- BaMg2Zn (R3m): DFT (r2SCAN) saturation magnetisation μ_0M_s 0.032 T, P(EF) 55 %
- LaScSn (I4/mmm): DFT (r2SCAN) saturation magnetisation μ_0M_s 0.13 T, P(EF) 68 %
- K4Ce3AcSe8 (R-3m): r²SCAN+rVV10 saturation magnetisation μ_0M_s 0.023 T
- Ca2BiCrO6 (Cmc21): r²SCAN+U saturation magnetisation μ_0M_s 0.080 T
- Sc7Ni2Te2 (Imm2): DFT (r2SCAN) saturation magnetisation μ_0M_s 0.034 T, P(EF) 9 %
- MgMn5I12 (C2/m): r²SCAN+U+rVV10 saturation magnetisation μ_0M_s 0.095 T
- SrCuVTe3 (P21/m): r²SCAN+rVV10 saturation magnetisation μ_0M_s 0.15 T, P(EF) 75 %
- CsTl2V3F12 (R-3m): r²SCAN+U saturation magnetisation μ_0M_s 0.23 T
- Cs2Ni2RhS4 (Fmmm): r²SCAN+rVV10 saturation magnetisation μ_0M_s 0.054 T, P(EF) -100 %
- SrSn2F11 (Cmmm): DFT (r2SCAN) saturation magnetisation μ_0M_s 0.048 T
- Co7Al3 (C2/m): DFT (r2SCAN) saturation magnetisation μ_0M_s 1.08 T, P(EF) -37 %
- Zr3NbV8 (R3m): DFT (r2SCAN) saturation magnetisation μ_0M_s 0.17 T, P(EF) -10 %
- CuMg4O5 (I4/mmm): DFT (r2SCAN) saturation magnetisation μ_0M_s 0.13 T, P(EF) -100 %
- Cu6AmO8Cl (Fm-3m): DFT (r2SCAN) saturation magnetisation μ_0M_s 0.35 T, P(EF) 91 %
- ThPa2Pu3P6 (C2/m): DFT (r2SCAN) saturation magnetisation μ_0M_s 0.66 T, P(EF) -23 %
- Zn2Fe(PO4)2 (P-1): r²SCAN+U saturation magnetisation μ_0M_s 0.30 T
- Bi2CuIrO6 (P-1): r²SCAN+U saturation magnetisation μ_0M_s 0.008 T, P(EF) -2 %
- C12H20CuN12Na2O18 (P-1): r²SCAN+rVV10 saturation magnetisation μ_0M_s 0.020 T
- CuMnCl5 (C2/c): r²SCAN+U+rVV10 saturation magnetisation μ_0M_s 0.22 T
- Fr2CeCuCl6 (Fm-3m): r²SCAN+U saturation magnetisation μ_0M_s 0.039 T
- AcScPuO6 (P-31c): DFT (r2SCAN) saturation magnetisation μ_0M_s 0.17 T
- Y2NiGe2 (C2/m): DFT (r2SCAN) saturation magnetisation μ_0M_s 0.072 T, P(EF) 44 %
- PuSF (P4/nmm): DFT (r2SCAN) saturation magnetisation μ_0M_s 1.10 T, P(EF) 100 %
- Mn7Fe(PO4)12 (P1): r²SCAN+U saturation magnetisation μ_0M_s 0.13 T, P(EF) 99 %
- YSc2In (I-4m2): DFT (r2SCAN) saturation magnetisation μ_0M_s 0.24 T, P(EF) 39 %
- Na2Mn3O7 (P-1): r²SCAN+U saturation magnetisation μ_0M_s 0.76 T
- Cd2UF8 (I-42m): r²SCAN+U saturation magnetisation μ_0M_s 0.14 T
- Rb2PuO5 (P4/mmm): DFT (r2SCAN) saturation magnetisation μ_0M_s 0.14 T, P(EF) -100 %
- Y2Ni9Ga (Cmmm): DFT (r2SCAN) saturation magnetisation μ_0M_s 0.14 T, P(EF) -46 %
- KCoFe(PO4)2 (P21/c): r²SCAN+U saturation magnetisation μ_0M_s 0.14 T
- CaNi4Cu (F-43m): DFT (r2SCAN) saturation magnetisation μ_0M_s 0.27 T, P(EF) -38 %
- Zr2Fe3Co (R-3m): DFT (r2SCAN) saturation magnetisation μ_0M_s 0.92 T, P(EF) -7 %